Simulation summary

monoclinic Pt3Si (10-1) on top of cubic ZnSe (110); r²SCAN+rVV10 with HSE06 band edges (remark: this method failed a lab check: a barrier's change between two metals on one substrate); electron barrier 1.14 eV; hole barrier 1.20 eV